[r2SCAN-L] HgZn5S4Te2 (#146): mean electron effective mass = 0.15 electron masses